With TM, we obtain for the Nb-Ru compound NbRu in Pmmn a density of states within about 0.2 eV of the Fermi level of 1.337 states/eV per atom and a mean Fermi velocity of 3.419 10⁵ m/s.
Calculations on the Ti-Ga-Al compound Ti₃GaAl₂ in Cmmm with TM yield a density of states within about 0.2 eV of the Fermi level of 0.801 states/eV per atom.
With DFT (r2SCAN), we obtain for WInO4 in Cmmm (+2% biaxial strain in the (001) plane) a density of states within about 0.2 eV of the Fermi level of 0.173 states/eV per atom, an energy relative to the unstrained cell of 9.237 meV/atom and a mean in-plane stress, positive in tension of 6.147 GPa.
With r2SCAN+D3(BJ), we obtain for WNbS₃Te in P3m1 a density of states within about 0.2 eV of the Fermi level of 0.494 states/eV per atom.
With DFT (PBEsol), we obtain for W₂HfSi₂C₅ in P3m1 a density of states within about 0.2 eV of the Fermi level of 0.534 states/eV per atom.
Calculations on the Au-In-Ag compound AuInAg₂ in P4/mmm (keeping the AuInSn₂ lattice) with DFT-LDA yield a density of states within about 0.2 eV of the Fermi level of 0.390 states/eV per atom.
With DFT-LDA, we obtain for SnPtS₂Te₂ in P3m1 (biaxially strained by +2% in the (0001) plane, cell otherwise fixed) a density of states within about 0.2 eV of the Fermi level of 0.304 states/eV per atom.
With hybrid DFT (HSE06), we obtain for LaAu2Cu2 in I4/mmm a density of states within about 0.2 eV of the Fermi level of 0.386 states/eV per atom.
Calculations on the Y-Ag-Zn compound YAg₂Zn₂ in I4/mmm ((110) in-plane biaxial strain of +1.2%) with DFT (PBEsol) yield a density of states within about 0.2 eV of the Fermi level of 0.535 states/eV per atom, an energy relative to the unstrained cell of 2.699 meV/atom and a mean in-plane stress, positive in tension of 1.942 GPa.
Calculations on OsAu5 in Cmmm with mBEEF yield a density of states within about 0.2 eV of the Fermi level of 0.694 states/eV per atom.
Calculations on zirconium indium silicide (ZrInSi₂) in P4/mmm (keeping the ZrInAl₂ lattice) with optB88-vdW yield a density of states within about 0.2 eV of the Fermi level of 0.544 states/eV per atom.
With DFT (r2SCAN), we obtain for TaWTi2C4 in P3m1 (on the lattice of TaWMo2C4) a density of states within about 0.2 eV of the Fermi level of 0.510 states/eV per atom.
Calculations on the Hf-Li-Zn compound HfLiZn in P6̄m2 (keeping the HfCuZn lattice) with WC+SOC yield a density of states within about 0.2 eV of the Fermi level of 0.849 states/eV per atom and a mean Fermi velocity of 2.839 10⁵ m/s.
Calculations on the Mo-Pt-Cu compound Mo₂PtCu in Pmm2 with hybrid DFT (HSE06) yield a density of states within about 0.2 eV of the Fermi level of 0.434 states/eV per atom and a mean Fermi velocity of 4.786 10⁵ m/s.
With DFT (r2SCAN), we obtain for Ti2ZrNi in P4/mmm (on the lattice of Ti2NbNi) a density of states within about 0.2 eV of the Fermi level of 0.907 states/eV per atom, a mean Fermi velocity of 3.124 10⁵ m/s, a Drude plasma energy (mean over directions) of 4.316 eV, a Drude plasma energy (in the basal plane) of 4.770 eV, a Drude plasma energy (along c) of 3.220 eV and a resistivity times mean free path, ρλ (mean over directions) of 10.68 10⁻¹⁶ Ω m².
With DFT (r2SCAN), we obtain for the Ru-Cu-Al compound RuCu₄Al₅ in P4/m a density of states within about 0.2 eV of the Fermi level of 0.200 states/eV per atom.
With hybrid DFT (HSE06), we obtain for the Al-Pt-Zn-Ga compound AlPt₂Zn₂Ga₂ in R3̄m (keeping the MgPt₂Zn₂Ga₂ lattice) a density of states within about 0.2 eV of the Fermi level of 0.266 states/eV per atom.
With r2SCAN+rVV10+SOC, we obtain for HfMoPtS6 in P3m1 a density of states within about 0.2 eV of the Fermi level of 0.166 states/eV per atom.
With MS-B86bl, we obtain for TaW2MoP4 in C2 a density of states within about 0.2 eV of the Fermi level of 0.483 states/eV per atom.
With LDA (VWN), we obtain for the Mn-Au compound MnAu₅ in P6̄2m a density of states within about 0.2 eV of the Fermi level of 0.453 states/eV per atom, a spin polarisation near the Fermi level of -31.72 % and a largest spin moment on one atom of 4.031 μB.
With DFT (r2SCAN), we obtain for lanthanum zirconium nitride (LaZrN₂) in R3̄m a density of states within about 0.2 eV of the Fermi level of 0.264 states/eV per atom, a mean Fermi velocity of 7.373 10⁵ m/s, a Drude plasma energy (mean over directions) of 5.381 eV, a Drude plasma energy (in the basal plane) of 5.417 eV, a Drude plasma energy (along c) of 5.310 eV and a resistivity times mean free path, ρλ (mean over directions) of 13.59 10⁻¹⁶ Ω m².
With HISS, we obtain for the Mg-Zr-Cu-Zn compound MgZrCuZn in F4̄3m a density of states within about 0.2 eV of the Fermi level of 0.334 states/eV per atom, a mean Fermi velocity of 7.346 10⁵ m/s, a shear modulus (Hill average) of 56.91 GPa, a Young's modulus (Hill average) of 142.6 GPa, an elastic constant C11 of 146.1 GPa and an elastic constant C12 of 71.50 GPa.
Calculations on hcp Ni in P63/mmc (+3% shear strain between [1-100] and [11-20]) with DFT (PBEsol) yield a density of states within about 0.2 eV of the Fermi level of 1.981 states/eV per atom, a mean Fermi velocity of 1.995 10⁵ m/s, a spin polarisation near the Fermi level of -82.86 %, a largest spin moment on one atom of 0.674 μB, an energy relative to the unstrained cell of 3.163 meV/atom and a shear stress of 3.148 GPa. In experiments on unstrained Ni (fcc, Fm-3m), the ordered moment is 0.6 μB (for Ni, 0 K, neutron diffraction).
Calculations on B2 TiAl in Pm3̄m with TPSS yield a density of states within about 0.2 eV of the Fermi level of 1.080 states/eV per atom and a mean Fermi velocity of 2.830 10⁵ m/s.
Calculations on CuSc₄C₂S in P6̄m2 with vdW-DF-cx yield a density of states within about 0.2 eV of the Fermi level of 0.475 states/eV per atom.
With WC, we obtain for Sr₄CdCuP₂As₂ in Pm a density of states within about 0.2 eV of the Fermi level of 0.400 states/eV per atom.
With BEEF-vdW, we obtain for SrCaMg4Si2Sn2 in Amm2 (on the lattice of SrCaMg4Ga2Sn2) a density of states within about 0.2 eV of the Fermi level of 0.401 states/eV per atom.
With DFT (PBEsol), we obtain for the Pt-Pd compound PtPd₂ in Cmcm a density of states within about 0.2 eV of the Fermi level of 1.908 states/eV per atom.
Calculations on the Zn-Pd-Ga-Al compound Zn₄Pd₂GaAl in P6̄m2 with DFT (PBEsol) yield a density of states within about 0.2 eV of the Fermi level of 0.235 states/eV per atom, a shear modulus (Hill average) of 43.61 GPa, a Young's modulus (Hill average) of 116.8 GPa, an elastic constant C11 of 198.5 GPa, an elastic constant C12 of 107.6 GPa and an elastic constant C13 of 74.54 GPa.
Calculations on the Ca-In compound Ca₂In in I4/mmm with DFT (r2SCAN) yield a density of states within about 0.2 eV of the Fermi level of 0.608 states/eV per atom, a mean Fermi velocity of 6.191 10⁵ m/s, a Drude plasma energy (mean over directions) of 4.820 eV, a Drude plasma energy (in the basal plane) of 4.713 eV, a Drude plasma energy (along c) of 5.027 eV and a resistivity times mean free path, ρλ (mean over directions) of 15.75 10⁻¹⁶ Ω m².
With DFT-LDA, we obtain for Zr2PdZn3In2 in P-4m2 (on the lattice of Zr2PdCu3In2) a density of states within about 0.2 eV of the Fermi level of 0.420 states/eV per atom.
With DFT-LDA, we obtain for the Fe-Pd compound FePd in I4₁/amd ((001) in-plane biaxial strain of +1%) a density of states within about 0.2 eV of the Fermi level of 1.042 states/eV per atom, a mean Fermi velocity of 2.882 10⁵ m/s, a spin polarisation near the Fermi level of -71.08 %, a largest spin moment on one atom of 2.727 μB, an energy relative to the unstrained cell of 1.866 meV/atom and a mean in-plane stress, positive in tension of 2.249 GPa. Experimentally, unstrained FePd (P4/mmm) has an ordered moment of 2.9 μB (for Fe, neutron diffraction).